At the PET-OMat-S (machine-learned potential) level, Tl2InVF6 (Fm-3m) shows a V/N of 19.1 A^3/atom.
According to DFT-PBEsol, PtPd2NiSi4 (No. 6) (uniaxial strain ε = +2% along [010]) has a V/N of 14.0 A^3/atom.
According to DFT-PBE, Zn4SSeTe2 (No. 160) has a V/N of 25.7 A^3/atom.
According to PBEsol+D3(BJ), defect chalcopyrite ZnGa2S4 (I-4) has a V/N of 19.8 A^3/atom.
According to PBEsol+D3, CdSnZn2O4 (No. 44) has a V/N of 14.5 A^3/atom.
At the DFT-PBEsol level, HfSnO4 (P4/mmm) shows a V/N of 10.8 A^3/atom.
At the GFN1-xTB (tight binding) level, In2PAs (No. 160) shows a V/N of 27.2 A^3/atom.
At the DFT-PBE level, W3MoGeSi7 (No. 107) (-3% (110) biaxial strain) shows a V/N of 13.3 A^3/atom.